First-principles data

Formula, Symmetry, System, Theory, Remark, Calculated smallest direct gap [eV]
HfZrSe4, I-4m2, -, HSE06 hybrid DFT, "doubtful: the step to a band edge, which was taken from another method's bands, may not hold here", 0.647
alpha-SnCN2H5I3, "Amm2, #38", "+3% strain along [010], no Poisson relaxation", r2SCAN meta-GGA, -, 1.007